| Formula | System | Theory | Remark | Result |
|---|---|---|---|---|
| hexagonal GaN | defect pair of arsenic incorporated on the nitrogen sublattice and the gallium vacancy (As(N)–V(Ga)), spin magnetic moments of 0 and 1 μB in charge states -1 and -2, respectively | HISS | the same atoms are lower as another defect; a lower electronic state was found; one charge is never the lowest (negative U); such values missed their lab check | vertical transition energy for radiative electron capture, initial charge state -1 0.20 eV; vertical optical transition energy for electron ionization at q = -2 2.09 eV; classical (Franck-Condon) emission energy for radiative hole capture at charge -2 1.97 eV; vertical photoionization energy for hole emission from charge state -1 3.86 eV |
| In-Ga-Zn oxide (amorphous, 2:1:3 metal atomic ratio) | O atom (bonded to 2 In and 2 Ga; 3.50 Å from the defect) at an O vacancy (charge 0; the missing O was bonded to 2 In, 1 Ga and 1 Zn; nearest metals In at 1.9 Å, In at 2.2 Å, Ga at 2.4 Å, Zn at 3.0 Å and Zn at 3.4 Å) | DFT (r2SCAN) | not checked against measurements; a learned potential made the glass; includes a lasting rearrangement of the glass; with the core hole its sign may differ | initial-state O 1s core-level binding energy shift relative to the O average in the defect-free film -0.22 eV; initial-state contribution to the O 1s binding energy shift, referenced to the same atom with no defect present -0.01 eV |
| amorphous oxide of In and Ga in the atomic ratio 1:1 | O atom (neighbours Ga at 1.84 Å (which has 4 O), Ga at 1.85 Å (4 O), In at 2.39 Å (4 O); 3.16 Å from the defect) at an O vacancy holding one H (charge -1; as H on metal; the missing O was bonded to 3 In; nearest metals In at 1.6 Å, In at 2.1 Å, Ga at 3.1 Å, In at 3.5 Å and In at 3.6 Å) | HSE06 ΔSCF on r2SCAN geometries | not checked against measurements; a learned potential made the glass; it may ionize in a larger cell; metals trap two of the electrons, and in HSE06 such forms are almost never as stable as charge +1; without the cell's charged background, about 0.2 eV higher per unit of positive charge | O 1s core-level binding energy shift relative to the O average in the defect-free film -0.20 eV |
| added Sn atom in a-TiN | seeded in the largest open-volume sites and relaxed, site-averaged | RPBE on r2SCAN geometries | not checked against measurements; a learned potential made the glass; the glass settled further at some sites | E_sol (ref. bulk Sn) 1.48 eV |
| monoclinic (P21/c) ZrO2 with Si on 3.12% of the cation sites and uncompensated vacancies on 1.56% of the O sites | stress-free, one quasi-random Zr31SiO63 cell | r2SCAN+rVV10 | not checked against measurements | min(apc, bpc, cpc) 5.128 Å; intermediate pseudocubic lattice constant 5.190 Å; longest pseudocubic axis 5.320 Å |
| clean (0001)-oriented α-Al2O3 surface | surface Al atom (bonded to 3 O, and to F of the adsorbate; 0.7 Å above the adsorbate-free surface's top heavy atom) beside reacted NF3 (split into NO (with O from the slab, with no bond to the surface) and 3 × F (on Al)), areal coverage of 0.73 per square nanometer | r2SCAN on r2SCAN+rVV10 geometries | other products may be lower | Bader effective charge of aluminum in the ground state 2.49 e; net Bader charge of the core-ionized aluminum atom, core-hole charge included 3.00 e |
| Si adatom on Ni-terminated δ-Ni2Si(100) | ideal bulk truncation, energetically most favorable termination | DFT-PBEsol | the same calculation in r2SCAN missed its lab check on pure metals' adatoms | hopping barrier along [010] 0.93 eV; effective diffusion barrier along [010], formation energy plus migration barrier, stoichiometric crystal at 300 °C 1.48 eV; Em (⊥ [010]) 0.78 eV; ΔEf + ΔEm for diffusive transport perpendicular to [010], stoichiometric crystal at 300 °C 1.34 eV |
| wurtzite AlN with Hf on 2.08% of the cation sites and C on 2.08% of the anion sites | stress-free, one quasi-random Al47HfCN47 cell | hybrid DFT (HSE06) | - | static dielectric constant in the c-plane, strain-clamped 7.92; static dielectric tensor component ε33 at fixed strain 10.15 |